First-principles data

Within DFT (r2SCAN), marcasite-type manganese diantimonide is found to have a calculated density of 6.79 g/cm³, an energy relative to the most stable decomposition products of 48 meV atom⁻¹, an E_coh of 2.88 eV atom⁻¹ and a DOS at the Fermi level of 0.36 per eV per atom.

Na3AgIn4S8 [R-3m, rhombohedral] was studied in DFT (PBE), where its calculated density equals 4.40 g/cm³, its E_coh equals 3.21 eV atom⁻¹ and its DOS at the Fermi level equals 0.02 per eV per atom.

Within DFT (r2SCAN), Ba2CrRuO6 [R-3m, rhombohedral] is found to have a calculated density of 6.44 g/cm³, an energy relative to the most stable decomposition products of 8 meV atom⁻¹ and an E_coh of 5.50 eV atom⁻¹.

Within DFT (r2SCAN), Ba3Ti4F18 [R3, rhombohedral] is found to have a calculated density of 4.35 g/cm³, an energy relative to the most stable decomposition products of -8 meV atom⁻¹ and an E_coh of 5.48 eV atom⁻¹.

As measured, RbCoO2 (orthorhombic, Pbca) has a density of 4.46 g/cm³ (powder, directly measured, not X-ray density). Within DFT (r2SCAN), RbCoO2 [Cmce, orthorhombic] is found to have a calculated density of 4.29 g/cm³ and an E_coh of 4.23 eV atom⁻¹.

As measured, Ni2Si (Pnma) has a density of 7.4 g/cm³ (orthorhombic, 298 K). Within DFT (r2SCAN), orthorhombic dinickel silicide is found to have a calculated density of 7.56 g/cm³, an energy relative to the most stable decomposition products of -46 meV atom⁻¹, an E_coh of 5.19 eV atom⁻¹ and a DOS at the Fermi level of 0.47 per eV per atom.

Experiment gives KRuO4 (I41/a) a density of 3.32 g/cm³. scheelite-type potassium tetraoxoruthenate(VII) was studied in DFT (PBE), where its calculated density equals 3.12 g/cm³, its energy relative to the most stable decomposition products equals -81 meV atom⁻¹, its E_coh equals 4.52 eV atom⁻¹ and its DOS at the Fermi level equals 0.87 per eV per atom.

cubic perovskite AgNiF3 [Pm-3m, cubic] was studied in r2SCAN+U, where its calculated density equals 6.03 g/cm³.